Calculated properties

CoWP (Pnma), (010) surface, 3.8 Å film by DFT-PBE => density of states N(E) averaged over approximately E$_F$ ± 0.2 eV 1.040 states/eV per atom
1T'-molybdenum ditelluride, 2D sheet, 1L by DFT (LDA) => density of states N(E) averaged over approximately E$_F$ ± 0.2 eV 0.270 states/eV per atom
NbWMo (Cmcm), (001) surface, 6.8 Å film by DFT-PBE => density of states N(E) averaged over approximately E$_F$ ± 0.2 eV 1.150 states/eV per atom
Al$_4$Sr (100) (#139), d$_{slab}$ = 8.8 Å by DFT-PBEsol => density of states N(E) averaged over approximately E$_F$ ± 0.2 eV 0.431 states/eV per atom
AlCuCo (#107) by DFT (LDA) => density of states N(E) averaged over approximately E$_F$ ± 0.2 eV 0.497 states/eV per atom, mean carrier speed at the Fermi energy 3.794 10⁵ m/s
TaNbAsP (Imm2), (100) surface, 5.1 Å film by DFT-r2SCAN => density of states N(E) averaged over approximately E$_F$ ± 0.2 eV 0.719 states/eV per atom
Sn$_2$VS$_2$Se$_4$ (#12), 2D sheet, number of layers: 2 by PBE+D3(BJ) (remark: doubtful: the cells may differ in a second way, such as a distortion that only some of them made, so their differences needn't come from the stated change) => density of states N(E) averaged over approximately E$_F$ ± 0.2 eV 0.420 states/eV per atom, spin polarization P close to the Fermi level 61.27 %, maximum local spin moment 1.025 Bohr magnetons
Au3Li (Pm-3m) by r2SCAN+D3(BJ) (remark: doubtful) => density of states N(E) averaged over approximately E$_F$ ± 0.2 eV 0.243 states/eV per atom
Al$_2$CuCo (100) (#31), d$_{slab}$ = 8.3 Å by PW91 => density of states N(E) averaged over approximately E$_F$ ± 0.2 eV 0.383 states/eV per atom
AlCuAg (100) (#107), d$_{slab}$ = 4.7 Å by DFT-r2SCAN (remark: doubtful) => density of states N(E) averaged over approximately E$_F$ ± 0.2 eV 0.326 states/eV per atom
C40 niobium disilicide (0001), d$_{slab}$ = 4.4 Å by DFT-PBEsol => density of states N(E) averaged over approximately E$_F$ ± 0.2 eV 0.706 states/eV per atom
MnNb (#65) by DFT-PBEsol => density of states N(E) averaged over approximately E$_F$ ± 0.2 eV 1.096 states/eV per atom, mean carrier speed at the Fermi energy 3.857 10⁵ m/s, spin polarization P close to the Fermi level 34.69 %, maximum local spin moment 0.661 Bohr magnetons
Cr$_2$Nb$_2$CN (110) (#99), d$_{slab}$ = 8.6 Å by DFT-r2SCAN (remark: doubtful) => density of states N(E) averaged over approximately E$_F$ ± 0.2 eV 0.539 states/eV per atom
FeCo (110) (#221), d$_{slab}$ = 5.9 Å by DFT-PBE => density of states N(E) averaged over approximately E$_F$ ± 0.2 eV 0.782 states/eV per atom, spin polarization P close to the Fermi level -51.55 %, maximum local spin moment 2.757 Bohr magnetons
Al2Cu (C2/m), (100) surface, 13.4 Å film by DFT-PBE => density of states N(E) averaged over approximately E$_F$ ± 0.2 eV 0.362 states/eV per atom
WTa (100) (#12), d$_{slab}$ = 16.0 Å by DFT-PBEsol => density of states N(E) averaged over approximately E$_F$ ± 0.2 eV 0.820 states/eV per atom
ε-SnCu$_3$ (100) (#59), d$_{slab}$ = 8.5 Å by DFT-r2SCAN => density of states N(E) averaged over approximately E$_F$ ± 0.2 eV 0.255 states/eV per atom
MoTiN$_2$, (10-10) thin film, around 7 angstroms thick, outermost nitrogen swapped out for arsenic by DFT-PBEsol => density of states N(E) averaged over approximately E$_F$ ± 0.2 eV 0.651 states/eV per atom
cobalt disilicide, (110) thin film, around 11 angstroms thick, outermost silicon swapped out for copper by DFT-PBEsol => density of states N(E) averaged over approximately E$_F$ ± 0.2 eV 0.559 states/eV per atom, spin polarization P close to the Fermi level -3.84 %, maximum local spin moment 0.404 Bohr magnetons
HfTiN2 (Pmmn), (001) surface, 15.8 Å film by DFT-PBE => density of states N(E) averaged over approximately E$_F$ ± 0.2 eV 0.391 states/eV per atom
TiZrSi$_2$ (100) (#31), d$_{slab}$ = 5.6 Å by DFT-PBEsol => density of states N(E) averaged over approximately E$_F$ ± 0.2 eV 0.555 states/eV per atom
rutile VO2 (P42/mnm), (001) surface, 4.3 Å film by DFT-PBE => density of states N(E) averaged over approximately E$_F$ ± 0.2 eV 0.348 states/eV per atom, spin polarization P close to the Fermi level 98.86 %, maximum local spin moment 0.644 Bohr magnetons
nisbite (nickel diantimonide), (010) slab, d$_{slab}$ = 12.7 Å by DFT-r2SCAN => density of states N(E) averaged over approximately E$_F$ ± 0.2 eV 0.512 states/eV per atom
WNbGe$_2$Si$_2$ (#12) by r2SCAN+rVV10 => density of states N(E) averaged over approximately E$_F$ ± 0.2 eV 0.246 states/eV per atom